Within HSE, P replacing Al (P_{Al}) in 2H-AlN (μ_tot(q = -1) = 1 μB, μ_tot(q = -2) = 0 μB) (remark: one charge is never the lowest (negative U)) is found to have a (−/2−) thermodynamic transition level above the valence band edge of 4.51 eV and a (−/2−) thermodynamic transition level below the conduction band edge of 1.08 eV.

interstitial nitrogen just below the tungsten (110) surface (6 N* per cell, areal density 10.5 nm⁻², weakest-binding one moved to its minimum-energy site 2.15–4.3 Å under the surface, other N* staying adsorbed) was studied in r²SCAN+rVV10 on rescaled rev-vdW-DF2 geometries (remark: the same calculation in rev-vdW-DF2 missed its lab check on pure metals), where its ΔE vs. N(ads) equals 1.55 eV.

Within RPBE//rev-vdW-DF2, the reaction Zr(CH3)2(Cp)* → Zr(CH3)(Cp)* + CH3* on Si-terminated ZrSi2(021) (axes c < a < b) is found to have an activation energy (E_a) relative to the adsorbed reactant state of 0.33 eV.

Within HSE, a Ga vacancy near the interface of an Al2SiO5 layer on a GaN(0001) substrate (depth 6.1 Å in GaN, interface 1 = Ga-polar (0001) GaN meeting Al2SiO5, 4 N nearest neighbours) (remark: one site in one model; this method missed its lab check) is found to have a thermodynamic transition level ε(-1/-2) relative to the valence band maximum of amorphous Al2SiO5 of 2.54 eV, a thermodynamic transition level (-1/-2), energy below the conduction band minimum of amorphous Al2SiO5 of 3.18 eV, a -2/-3 trap level above the GaN valence band edge of 2.15 eV, a trap depth below the GaN conduction band edge, -2/-3 transition of 1.06 eV, a thermodynamic transition level ε(-2/-3) relative to the valence band maximum of amorphous Al2SiO5 of 2.93 eV and a thermodynamic transition level (-2/-3), energy below the conduction band minimum of amorphous Al2SiO5 of 2.78 eV.

The reaction SiH3* → SiH2* + H* (decomposition of an adsorbed fragment; the group's H moves to a surface Si atom that is three or more bonds from its site, and its Si atom bonds to a surface Si atom that is two bonds from its site) at the two atoms of one dimer (Si-SiH3 and Si-H) on otherwise clean Si (001)-2×1 surface with −1.5% in-plane lattice strain (surface supercell of 2.29 nm²) was studied in transition-state theory on RPBE//r²SCAN+rVV10 (remark: r2SCAN+rVV10 missed its lab check on barriers; a bare dimer is flat rather than buckled in some state; a spin crossing wasn't calculated; its electronic state is in doubt), where its log10 k (k in s⁻¹) at 400 °C equals 2.7, its log10 k (k in s⁻¹) at 600 °C equals 5.0, its log10 k (k in s⁻¹) at 800 °C equals 6.4 and its log10 k (k in s⁻¹) at 1000 °C equals 7.4.

Within RPBE, Ni at the Σ3(110) twist GB in bcc Mo (1.19 solutes per nm² of boundary) (remark: the same calculation in r2SCAN missed its lab check) is found to have a min. E_seg, E(most stable segregation site) − E(most stable site in bulk Mo) of -0.36 eV.

the elementary step CH3CH(CH3)NC(CH3)N* → CH3CH(CH3)NCCH3* + N* on the Al/Cu-terminated θ-CuAl2(101) surface was studied in RPBE//rev-vdW-DF2 (remark: not checked against measurements; the surface itself rearranges), where its ΔE_rxn (species adsorbed separately) equals 0.29 eV.

Al replacing C (Al_{C}) in 4H-CSi (C(k) site, total magnetization 2 μ_B (q = +3) and 1 μ_B (q = +2)) was studied in r²SCAN (remark: the spin is unsure; the same atoms are lower as another defect; such values missed their lab check), where its relaxation energy in charge state +3, from the equilibrium geometry of charge state +2 equals 0.40 eV, its electron–phonon coupling strength (Huang–Rhys factor) in charge state +3, from the geometry of charge state +2 equals 7.5, its effective phonon energy ħΩ in charge state +3, along the +3/+2 configuration coordinate equals 46 meV, its relaxation energy in charge state +2, from the equilibrium geometry of charge state +3 equals 0.43 eV, its electron–phonon coupling strength (Huang–Rhys factor) in charge state +2, from the geometry of charge state +3 equals 7.6 and its effective phonon energy ħΩ in charge state +2, along the +3/+2 configuration coordinate equals 49 meV.

Within transition-state theory on r²SCAN+rVV10, one triplet O2 molecule in amorphous Na2Si2O5 (remark: not checked against measurements; a learned potential made the glass; the search can miss sites where the gas takes an electron or reacts; uncertain by an order of magnitude or more; a real film may be far more permeable; in some cells a lower path may be missing, or one of the path's saddles is unconfirmed, so the barrier may be too low) is found to have a decadic logarithm of the gas permeability coefficient in mol/(m s Pa), low-concentration limit, 25 °C, median of 5 model cells of -36.6, a decadic logarithm of the gas permeability coefficient in mol/(m s Pa), low-concentration limit, 200 °C, median of 5 model cells of -28.8 and a decadic logarithm of the gas permeability coefficient in mol/(m s Pa), low-concentration limit, 400 °C, median of 5 model cells of -24.8.

The removal of one surface atom as NH3(g) on amorphous Si2N2O with 1.7 NH2, 3.4 OH and 3.4 NH per nm², after adsorbing 5.1 HCl per nm² (cell area 1.18 nm²) was studied in RPBE//r²SCAN+rVV10 (remark: not checked against measurements; a rebuilt layer, which a real surface needn't reach; an upper bound; one patch of a glass that a learned potential made; the starting surface has a lower form), where its lowest removal energy found among the sites, with any ligands supplied by the surface equals 1.44 eV.

the short-circuited TaN(111)/Pca2_1-Hf0.5Zr0.5O2(001)/TaN(111) heterostructure with each electrode terminated by its Ta plane (8 cation planes thick, ordered alloy, rock-salt TaN strained to fit the film, abrupt single-domain model, polarization counted from cubic fluorite, with 1/2 O removed and 1/2 N added for each outermost cation at its top interface, at the top electrode) was studied in PBEsol with a finer k-mesh on r²SCAN+rVV10 geometries (remark: the same calculation in r2SCAN+rVV10 missed its lab check; an electrode reconstructed; a band edge is near the Fermi level in r2SCAN+rVV10, so carriers may spill into the film; electrons in the film probably pin an interface's barrier; includes any change in the interface's bonding), where its change in the interfacial barrier E_C − E_F on ferroelectric switching (P away from minus toward the electrode) equals 0.96 eV.

the reaction AlH3(N(CH3)3)* → AlH3* + N(CH3)3* on Al-terminated RuAl(100) precovered with 13.0 F per nm² (A = 1.07 nm²) was studied in r²SCAN+rVV10//rev-vdW-DF2 (remark: the same calculation in rev-vdW-DF2 missed its lab check on clean surfaces' barriers; the surface itself rearranges; the layer rearranges into a higher form than its reference, and a lower one may exist; only an estimate, as no saddle converged), where its saddle-point energy with respect to the gaseous reactant equals -1.19 eV and its ΔE_a,app (covered − clean), with gas-phase reference states equals 0.25 eV.

Within transition-state theory on r²SCAN+rVV10, an individual Nb atom on the (110) surface of Cu (remark: this method missed its lab check on barriers; the adatom is metastable, as it's lower once it enters or rearranges the surface; functionals disagree on its spin; the prefactor is assumed, and may be tenfold off) is found to have an adatom-surface atom exchange rate per path at 25 °C of 3.4e+09 s⁻¹, an adatom-surface atom exchange rate per path at 100 °C of 1.2e+10 s⁻¹ and an adatom-surface atom exchange rate per path at 250 °C of 5.2e+10 s⁻¹.

Within r²SCAN, in-plane migration of the substitutional Zr plus Al-site vacancy pair along the Σ3 (111)[1-10] symmetric tilt boundary of IrAl with the CsCl structure (remark: not checked against measurements) is found to have a defect segregation energy with respect to bulk IrAl (negative = bound) of -0.61 eV.

An In atom (bonded to 6 O; 3.66 Å from the defect) at interstitial H (charge -1; as H on metal; nearest metals Zn at 1.7 Å, Zn at 1.8 Å, Zn at 2.8 Å, Zn at 3.0 Å and In at 3.0 Å) in amorphous In-Ga-Zn oxide (In:Ga:Zn = 1:1:2) was studied in HSE06 on r²SCAN geometries (remark: such values missed their lab check, which had only other elements; a learned potential made the glass; usually not the lowest form at this charge), where its QCC C_Q for In-115 equals -273 MHz.

An F atom (in C2F3O2; bonded to C; one of 3 alike) of the adsorbed product of the step OH* + CF3COOH → O2CCF3* + H2O on hydroxyl-terminated bixbyite In2O3(111) with 3.4 bridging OH groups per square nanometer (surface coverage 0.56 nm⁻²) was studied in PBEsol ΔSCF on r²SCAN+rVV10 geometries (remark: its lab check passed, but had no case like this; the product may have lower forms), where its F 1s core-level binding energy (CLBE, from the surface's pre-adsorption vacuum level, aligned to one measured peak) equals 692.85 eV.